First-principles data

Sr$_{11}$Re$_4$O$_{24}$ [I4$_1$/a, no. 88] by DFT-r2SCAN -> density 6.31 g/cm³, energy above competing phases -14 meV/atom, cohesive energy 5.73 eV/atom